[DFT-HSE06] LiAuBr2 (space group R-3m): calculated VBM–CBM gap = 3.63 eV
[DFT-r2SCAN] RaCa₂C₂O₆F₂ (space group Cmcm): me* (DOS) = 2.0 m0, 300 K effective density of conduction-band states NC = 7.3e+19 cm^-3, energy separation to the next conduction band = 0.34 eV, hole mass = 4.4 m0, mh* (DOS) = 6.2 m0, effective density of states in the valence band at room temperature = 3.8e+20 cm^-3
[DFT-r2SCAN] BiAu₂Pd (space group Pmmn): shortest Au–Au distance = 2.82 angstrom, shortest Pd–Au distance = 2.83 angstrom, shortest Pd–Bi distance = 2.95 angstrom
[DFT-r2SCAN] AgPtLa (space group Pmma): formation energy = -0.78 eV per atom